DFT results

Task: estimate the r2SCAN result for CaBaTe4 (P4/nbm).
Answer: bulk elastic modulus 35 GPa

Q: What does r2SCAN give for PtFe2 (I4/mmm)?
A: The site magnetic moment (max.) is 3.06 Bohr magnetons, the magnetisation μ_0M is 1.89 T, the absolute DOS spin polarization at E_F is 73 % and the ferromagnetic stabilization energy relative to the lowest competing magnetic order is 14 meV per magnetic atom.

Q: What does r2SCANh give for Y2ZnO4 (Fd-3m) (remark: without LO-TO splitting)?
A: The highest phonon wavenumber at q = 0 (without LO–TO splitting) is 567 cm-1.

Task: estimate the r2SCAN result for Ho3N2Se (P6_3/mmc).
Answer: mass per unit volume 9.84 g/cm³, energy above the convex hull of competing phases 18 meV atom⁻¹ and DOS(E_F) 0.18 per eV per atom

Task: estimate the r2SCAN result for the (02-21) In3Ni2 surface (P-3m1) (NM calculation).
Answer: E_surf 1.21 J/m^2

Task: estimate the Boltzmann equation in r2SCAN result for SnSi2O6 (C2/c).
Answer: coherence fraction κ_C/(κ_P + κ_C) at 300 K from r2SCAN BTE calculations 2.41 %, ratio of maximum to minimum directional lattice thermal conductivity at 300 K from the Boltzmann transport equation with the r2SCAN functional 1.61, lattice contribution to the thermal conductivity along the least conducting axis at 300 K, calculated by solving the BTE with the r²SCAN functional 10.16 W/(m·K), mean relative phonon linewidth at 300 K (BTE, r2SCAN) 1.18 %, average lattice thermal conductivity at 300 K from the Boltzmann transport equation with r2SCAN 12.92 W/(m·K) and mean phonon thermal conductivity κ_ph at 300 K and 20 nm grain size calculated with the r2SCAN functional 4.3 W/(m·K)

Q: What does r2SCAN give for Ag3SbO4 (P41)?
A: The calculated E_g (direct) is 0.55 eV.

Task: estimate the r2SCAN result for chalcopyrite MgSiP2.
Answer: mass per unit volume 2.28 g/cm³, energy above the convex hull of competing phases -76 meV atom⁻¹ and E_coh 3.82 eV atom⁻¹
In experiments on it, the density is 2.296 g/cm³ (chalcopyrite, X-ray).

Task: estimate the HSE06+D3 result for MoTeSe (P-3m1).
Answer: formation energy per atom -0.52 eV atom⁻¹

Q: What does HSE06 give for Y2O2Se (I4/mmm)?
A: The calculated E_g (direct) is 3.49 eV.

Q: What does G₀W₀@r2SCAN give for CuLiGe (P-6m2)?
A: The G0W0 electron lifetime at 2 eV is 12.8 fs, the electron λ_inel (2 eV, G₀W₀) is 11.9 nm, the electron λ_inel (5 eV, G₀W₀) is 2.5 nm, the G0W0 quasiparticle lifetime of holes 2 eV below the Fermi level is 9.0 fs and the hole IMFP at 2 eV (G0W0) is 5.0 nm.

Q: What does r2SCAN give for α-GeSe (Pnma)?
A: The EPC constant λ at a p-type doping level of 0.05 holes/atom (r2SCAN) is 0.66, the r2SCAN logarithmically averaged phonon energy ħω_log at a doping of 0.05 holes per atom is 8.1 meV, the anisotropic T_c at a doping of 0.05 holes per atom (r2SCAN) is 2.6 K and the superconducting T_c at 0.05 holes/atom (r2SCAN) is 2.5 K.